{"compound": "monoclinic HfO2", "space_group": "P21/c", "system": "Nb on Hf's site next to a vacancy of O, charge -1, spin 1, on the O site with 4 Hf at a mean 2.20 Å, about C1 symmetry, nucleus: Hf with 6 O at 2.07 to 2.20 Å, 3.27 Å from the atom with the most spin", "method": "r2SCAN on HSE06 geometries", "remark": "hardly checked against measurements for such a metal; the isotropic part lacks core polarization", "isotropic hyperfine coupling constant of ¹⁷⁷Hf [MHz]": -11.3, "¹⁷⁷Hf anisotropic hyperfine parameter b (A∥ = a + 2b) [MHz]": 1.26}